| formula | space group | system | theory | remark | result |
|---|---|---|---|---|---|
| α-cristobalite SiO2(101) with a single-silanol density of 4.9 nm⁻² | - | band of the O-H stretch of weakly hydrogen-bonded OH bonded to Si (the higher in wavenumber of 2 such; 2 modes per cell) at the reacting site before the step Sn-O-H* + HfCl4 → Sn-O-HfCl3* + HCl (earlier: SnCl4 binds at O-H and loses Cl as HCl, then H2O replaces the grafted group's Cl with OH, releasing HCl (three times)), 1.6 nm² cell | r²SCAN+rVV10 | such values missed their lab check in r2SCAN+rVV10; rough for a hydrogen-bonded group | fundamental frequency in the Morse oscillator model 3572 cm⁻¹ |
| SiClOCH(CH3)2(ads) → SiOCH(CH3)2(ads) + Cl(ads) on Ti5Si3(0001) with mixed Si/Ti termination | - | - | optB88-vdW//rev-vdW-DF2 | the same calculation in rev-vdW-DF2 missed its lab check; the program warned about an electronic state; the barrier may be far too high, as the top wasn't joined to the reactant; no saddle, as the path falls straight to the products | energy barrier of the proposed pathway from the adsorbed reactant 0.96 eV |
| the reaction Al(CH3CH(CH2)CH3)2(CH3O)* → Al(CH3CH(CH2)CH3)2* + CH3O* on Al-terminated D023-ZrAl3(110) | - | - | r²SCAN+rVV10//rev-vdW-DF2 | this method puts whole depositions too far uphill | ΔE of reaction with adsorbates at infinite separation 0.14 eV |
| Ru | #194 | Mn_Ru–Mn_Ru defect pair, 96-site supercell, 2.71 Å apart, on lattice sites 2.71 Å apart, sharing 4 host neighbours, antiparallel moments | r²SCAN | the functionals find different magnetic states; this functional magnetizes the host in some of these cells, perhaps spuriously | Mn magnetic moment 3.25 μB |
| a-InGaO (In:Ga = 1:5) | - | O atom (bonded to 3 Ga; 2.82 Å from the defect) at an O vacancy holding two H (charge +2; as one H on metal and a hydroxyl; the missing O was bonded to 3 Ga; nearest metals Ga at 1.8 Å, Ga at 2.1 Å, Ga at 2.1 Å, Ga at 3.1 Å and Ga at 3.6 Å) | r²SCAN | such values missed their lab check; a learned potential made the glass | ¹⁷O quadrupolar coupling constant C_Q 5.67 MHz; η (EFG) 0.25 |
| a-InGaO (In:Ga = 1:2) | - | In atom (bonded to 5 O; to 6 O without the defect; 3.85 Å from the defect) at interstitial H (charge -1; as H on metal; nearest metals Ga at 1.5 Å, Ga at 1.9 Å, Ga at 2.8 Å, In at 3.0 Å and Ga at 3.1 Å) | r²SCAN | such values missed their lab check, which had only other elements; a learned potential made the glass; usually not the lowest form at this charge | C_Q(¹¹⁵In) -270 MHz; η (EFG) 0.65 |
| the gas-phase ligand exchange Cu(P(CH3)3)(acac) + Si2H6 → CuH(P(CH3)3) + CH3C(O)CHC(CH3)OSiH2SiH3 | - | acac: acetylacetonate | PBE0-D3(BJ) on a saddle from the learned potential OrbMol-v2 | not checked against measurements; DFT didn't confirm this saddle | singlet TS electronic energy with respect to the isolated reactants 60.9 kJ/mol |
| hydroxylated monoclinic HfO2(-111), with 2.3 terminal OH and 2.3 bridging OH per nm² | - | C atom (in C12H29N3Ta; bonded to N and 3 C) of the adsorbed product of the step O-H* + Ta(NtBu)(NEt2)3 → O-Ta(NtBu)(NEt2)2* + HNEt2, coverage 0.76 per nm² | PBEsol ΔSCF on r²SCAN+rVV10 geometries | not checked against measurements; the product may have lower forms | core-level C 1s binding-energy shift (relative to C bonded to N and 3 C in gaseous Ta(NtBu)(NEt2)3) -0.20 eV |
| amorphous oxide with a metal composition of In:Ga:Zn = 3:2:1 | - | In atom (bonded to 6 O; to 5 O without the defect; 2.69 Å from the defect) at interstitial H (charge +1; as a hydroxyl; nearest metals Ga at 2.4 Å, Zn at 2.7 Å, In at 2.7 Å, Ga at 2.8 Å and In at 3.2 Å) | r²SCAN | not checked against measurements; a learned potential made the glass; without the cell's charged background, about 0.2 eV higher per unit of positive charge; with the core hole its sign may differ | initial-state In 1s core-level binding energy shift relative to the In average in the defect-free film 0.16 eV; In 1s binding energy shift in the initial-state approximation, relative to the same atom without the defect 0.17 eV |
| NiCp(NO) adsorbed on Al/Ni-terminated NiAl(110) precovered with 6.4 CH3 per nm² | - | 0.94 nm² cell | RPBE//rev-vdW-DF2 | the same calculation in rev-vdW-DF2 missed its lab check on clean surfaces | adsorbate binding energy (negative = attractive) 0.47 eV; change in adsorption energy relative to the clean surface (positive = weaker binding) 1.05 eV |
| Si0.5Ge0.5(100) surface with OH on the Si atom and H on the Ge atom of every dimer, on alternating sides of the dimer row | - | etch step (*Ge)2(*GeH)Si(OH) + HF(g) + HF(g) → (*Ge)2(*GeH)SiF + HF(g) + H2O(g) (HF replacing OH, with a second HF as the proton's relay), at the Si that starts bonded to O at 1.66, Ge at 2.39, Ge at 2.39 and Ge at 2.46 Å, whose 1.66 Å bond breaks, 1.22 nm² cell | r²SCAN+rVV10 | one random arrangement of the alloy | zero-point energy correction to the barrier relative to the adsorbed reactant -0.04 eV |
| the gas-phase reaction [Sr(Me-amd)2]2 → 2 Sr(Me-amd)2 | - | Me-amd: N,N'-dimethylacetamidinato | ωB97M-V//PBE0-D3(BJ) | not checked against measurements | ΔG (700 K, 1 bar) 64 kJ/mol |